[r²SCAN + SOC] C12H12FeO6 (#14): magnetic anisotropy constant K = 0.0066 MJ/m³, magnetocrystalline anisotropy (MCA) = 0.012 meV per magnetic atom, net spin magnetization = 0.16 T
[r²SCAN + SOC] Ru2MnAl (#123): magnetic anisotropy constant K = 0.99 MJ/m³, magnetocrystalline anisotropy (MCA) = 0.33 meV per magnetic atom